We ran hybrid DFT (HSE06) on WSi2C3 (P63mc) and found that its mean atomic volume is 11 Å³ per atom. When tetragonal YInV2O8 (#82) is calculated with SevenNet-0 (machine-learned potential), the mean atomic volume is 12 Å³ per atom. We ran MACE-MPA-0 (machine-learned potential) on Nb4ZnC2P (P-6m2) and found that its mean atomic volume is 14 Å³ per atom. When CsInH4 (F-43m) is calculated with DFT (r2SCAN), the mean atomic volume is 23 Å³ per atom.